Calculations on glassy zinc indium oxide (In/(Zn+In) = 0.31) with r2SCAN with HSE06's shift (remark: a learned potential made the glass) yield an index of refraction at 633 nm of 2.168.

Calculations on glassy Sc₀.₄₄La₀.₃₁Zr₀.₁₉Al₀.₀₆O₁.₅₉ with r2SCAN with HSE06's shift (remark: a learned potential made the glass) yield a calculated Tauc optical gap of 5.28 eV and an index of refraction at 633 nm of 2.077.

With r2SCAN meta-GGA, we obtain for amorphous Hf52Si37Ta11 oxide (remark: a learned potential made the glass) a static dielectric constant of 11.5.

With r2SCAN with HSE06's shift, we obtain for amorphous Ge28Ga8Se50Te14 (remark: a learned potential made the glass) an index of refraction at 1550 nm of 2.878.

With r2SCAN+rVV10, we obtain for glassy silicon aluminum calcium oxynitride (Si₀.₈₁Al₀.₁Ca₀.₀₉O₁.₀₇N₀.₅₂₇) (remark: a learned potential made the glass) a density (d) of 2.722 g cm⁻³, a Young's modulus E of 129 GPa, a mean number of nearest neighbours around a cation of 4.21, an average bond length of 1.794 Å and an E_form of -2.33 eV/atom.

With r2SCAN+rVV10, we obtain for glassy hafnium yttrium lanthanum silicon oxynitride (Hf₀.₃₁Y₀.₂₉La₀.₂₆Si₀.₁₄O₁.₂₇₆N₀.₂₉₉) (remark: a learned potential made the glass) a density (d) of 6.493 g cm⁻³, a Young's modulus E of 99.0 GPa, a mean number of nearest neighbours around a cation of 5.90, an average bond length of 2.251 Å and an E_form of -3.25 eV/atom.

Calculations on amorphous Ta72Al28 oxide with r2SCAN with HSE06's shift (remark: a learned potential made the glass) yield a calculated Tauc optical gap of 4.82 eV and an index of refraction at 633 nm of 1.960.

With r2SCAN with HSE06's shift, we obtain for amorphous Al50Hf39Sc11 oxynitride with 47% N (remark: a learned potential made the glass) a calculated Tauc optical gap of 3.72 eV and an index of refraction at 633 nm of 2.182.

Calculations on amorphous Nb27Te73 oxide with r2SCAN meta-GGA (remark: a learned potential made the glass) yield a static dielectric constant of 27.7.

With r2SCAN meta-GGA, we obtain for glassy Zn₀.₆₅Sn₀.₁₅Al₀.₁₃Ga₀.₀₇O₁.₂₅ (remark: a learned potential made the glass) a static dielectric constant of 13.1.

Calculations on glassy indium-germanium-tellurium (20 at.% In, 50 at.% Ge and 30 at.% Te) with r2SCAN+rVV10 (remark: a learned potential made the glass) yield a Young's modulus E of 49.3 GPa, an average coordination number of 3.63 and an E_form of -0.0153 eV/atom.

With r2SCAN+rVV10, we obtain for glassy tin gallium indium oxide (Ga/(Sn+Ga+In) = 0.16, In/(Sn+Ga+In) = 0.09) (remark: a learned potential made the glass) a density (d) of 6.230 g cm⁻³, a Young's modulus E of 118 GPa, a mean number of nearest neighbours around a cation of 5.66, an average bond length of 2.053 Å and an E_form of -1.76 eV/atom.

Calculations on glassy Sb₀.₆Te₀.₃₅Ge₀.₀₅ with r2SCAN+rVV10 (remark: a learned potential made the glass) yield a density (d) of 6.007 g cm⁻³, a Young's modulus E of 25.2 GPa, an average coordination number of 2.85, an average bond length of 2.880 Å and an E_form of 0.0689 eV/atom.

Calculations on glassy Ta₀.₅₅Te₀.₄₅O₂.₂₇ with r2SCAN with HSE06's shift (remark: a learned potential made the glass) yield a calculated Tauc optical gap of 4.07 eV and an index of refraction at 633 nm of 2.099.

With r2SCAN with HSE06's shift, we obtain for glassy hafnium lanthanum magnesium oxynitride (Hf₀.₆₅La₀.₁₉Mg₀.₁₆O₁.₀₈₂N₀.₄₄₂) (remark: a learned potential made the glass) a calculated Tauc optical gap of 3.64 eV and an index of refraction at 633 nm of 2.233.

Calculations on glassy TiHfOx (Ti:Hf = 62:38) with r2SCAN+rVV10 (remark: a learned potential made the glass) yield a density (d) of 6.085 g cm⁻³, a Young's modulus E of 132 GPa, a mean number of nearest neighbours around a cation of 5.89, an average bond length of 2.006 Å and an E_form of -3.46 eV/atom.